Simulation summary

HSE06+D3(BJ) gives Pt3SSe5 (No. 157) (+1.5% [11-20] uniaxial strain, lateral dimensions fixed) (remark: doubtful: it relaxed to a cell whose proportions differ from the given one's by over 8%) a computed band gap Eg of 0.00 eV.
HSE06 hybrid DFT predicts that K2Hg2STeSe (Cm) has a computed band gap Eg of 1.35 eV.
HSE06 hybrid DFT predicts that B2 YPd has a computed band gap Eg of 0.00 eV.
HSE06 hybrid DFT predicts that Al4GaAs5 (No. 82) has a computed band gap Eg of 2.11 eV.